Computed values

## PtGeSe3 [C2/m]
DFT-HSE06 results
calculated band gap: 1.40 eV

## Pd7Sc3 [C2/m]
DFT-r2SCAN results
real part of the dielectric constant at a wavelength of 633 nm: 11
optical dielectric constant (imaginary part, 633 nm): 22

## InY3Na4O8 [R-3m]
DFT-r2SCAN results
In–O nearest-neighbor distance: 2.25 Å
Y–O nearest-neighbor distance: 2.26 Å
Na–O nearest-neighbor distance: 2.48 Å

## BaAl2P4O14 [P-1]
DFT-r2SCAN results
C11: 171 GPa
C12: 49.0 GPa
C13: 21.0 GPa
C22: 184 GPa
C23: 20.9 GPa
C33: 122 GPa

## Li5PSe4F2 [Amm2]
DFT-r2SCAN results
⟨V_Bader⟩(Li): 3.9 Å^3
⟨V_Bader⟩(P): 14.6 Å^3
⟨V_Bader⟩(Se): 36.3 Å^3
⟨V_Bader⟩(F): 21.0 Å^3

## calcium bromide chloride [P3m1]
r²SCAN+rVV10 results
valence-band separation E_v1 − E_v2: 0.10 eV

## AlPt2O6 [Pnnm]
DFT-r2SCAN results
incompressibility: 187 GPa

## Rh2Zr2Ge [C2/c]
DFT-r2SCAN results
calculated band gap: 0.00 eV

## Ba3NBr3 [C2/m]
r²SCAN with spin–orbit coupling results
spin splitting of the valence band: 0.00 meV
coefficient α of the SOC-induced valence-band spin splitting: 0.00 eV Å
spin splitting of the conduction band: 0.00 meV
spin-splitting parameter α of the conduction band: 0.00 eV Å

## hexagonal GaYO3 [P63cm]
DFT-r2SCAN results
⟨q_Bader⟩(Y): 2.24 e
⟨q_Bader⟩(Ga): 1.94 e
⟨q_Bader⟩(O): -1.39 e

## SrLa4ON4 [I4/m]
r²SCAN shifted to the HSE06 gap results
calculated absorption onset energy minus bandgap: 0.01 eV
lowest photon energy with direct absorption coefficient α_dir ≥ 10 μm⁻¹: 1.74 eV
α_direct at λ = 589 nm: 15 per μm
maximum theoretical PV efficiency for a 0.5-micrometer-thick absorber (direct absorption only): 32.5 %

## Na3InCr2S6 [C2/m]
DFT-r2SCAN results
E_f: -1.20 eV/atom

## AgAcS2 [P-421m]
r²SCAN+rVV10 results
valence-band separation E_v1 − E_v2: 0.38 eV

## Gd2P3N7 [P-421m]
r²SCAN shifted to the HSE06 gap results
long-wavelength refractive index: 2.16
high-frequency dielectric constant ε_∞: 4.66
RI at 589 nm: 2.20
birefringence Δn at long wavelengths: 0.085
birefringence at 589 nm: 0.093
V_d: 41

## ZrCuNaTe3 [Pnma]
r²SCAN+rVV10 results
Cu–Te nearest-neighbor distance: 2.61 Å
Zr–Te nearest-neighbor distance: 2.81 Å
Na–Te nearest-neighbor distance: 3.18 Å

## ordered Ti2Se2.5S0.5 [C2/m]
DFT-r2SCAN results
spectral reflectance R(λ) at 450 nm: 28 %
spectral reflectance R(λ) at 550 nm: 42 %
spectral reflectance R(λ) at 633 nm: 47 %
spectral reflectance R(λ) at 650 nm: 47 %